Calculated properties

When a (100)-oriented orthorhombic HfWO4 surface (Cmmm) (10.2 Å film) is calculated with SevenNet-l3i5 (machine-learned potential), the surface energy is 1.14 J m⁻².

When a (10-10)-oriented hexagonal PtPb surface (11.4 Å film) is calculated with DFT-PBE, the surface energy is 0.56 J m⁻².

When a (10-10)-oriented hexagonal MgCdZnTe3 surface (P63mc) (7.7 Å film) is calculated with MACE-MPA-0+D3(BJ) (machine-learned potential), the surface energy is 0.34 J m⁻².

We ran PET-MAD-S 1.6 (machine-learned potential) on a (010)-oriented orthorhombic PtNiSi2 surface (Pmc21) (17.6 Å film) and found that its surface energy is 2.37 J m⁻².

We ran DFT-PBE on the (100) surface of FeNiB2 (Pmn21) (7.7 Å film) (remark: doubtful) and found that its surface energy is 2.98 J m⁻².

When a (100)-oriented orthorhombic VNbO4 surface (Imm2) (5.9 Å film) is calculated with DFT-PBEsol, the surface energy is 0.50 J m⁻².

We ran DFT-r2SCAN on a (11-20)-oriented rhombohedral Ga2NAs surface (R3m) (7.3 Å film) (remark: doubtful: it includes the strain energy of another functional's geometry) and found that its surface energy is 0.28 J m⁻².

We ran DFT-PBEsol on a (10-11)-oriented rhombohedral Ag surface (R-3m) (7.4 Å film) and found that its surface energy is 1.03 J m⁻². In experiments on Ag (Fm-3m), the mean surface energy is 1.14 J/m² (crystal-vapour).

When a (110)-oriented zinc blende GaAs surface (10.0 Å film) is calculated with DFT (LDA), the surface energy is 0.82 J m⁻². As measured, it has a surface energy of 0.86 J/m² (zinc-blende, (110) face).

When a (101)-oriented tetragonal Ta2Si surface (I4/mcm) (9.8 Å film) is calculated with DFT-PBEsol (remark: doubtful: it includes the strain energy of another functional's geometry), the surface energy is 2.98 J m⁻².

When a (100)-oriented tetragonal TiVO4 surface (P-421m) (9.1 Å film) is calculated with DFT-r2SCAN (remark: doubtful: it includes the strain energy of another functional's geometry), the surface energy is 0.73 J m⁻².

We ran DFT-PBEsol on a (100)-oriented orthorhombic ZrNiSi2 surface (Pmn21) (7.7 Å film) and found that its surface energy is 1.59 J m⁻².

When a (100)-oriented tetragonal PdAg3 surface (I4/mmm) (10.3 Å film) is calculated with EAM (force field), the surface energy is 1.10 J m⁻².

We ran DFT-PBEsol on the (111) surface of Mo (Im-3m) (5.4 Å film) and found that its surface energy is 3.41 J m⁻². In the lab, Mo (Im-3m) shows a mean surface energy of 1.96 J/m² (solid at melting point).

We ran EAM (force field) on a (001)-oriented tetragonal Ti2Ag surface (I4/mmm) (6.0 Å film) and found that its surface energy is 1.64 J m⁻².

We ran PET-OMat-S (machine-learned potential) on a (010)-oriented monoclinic Ge2BiSbTe5 surface (Cm) (12.3 Å film) and found that its surface energy is 0.06 J m⁻².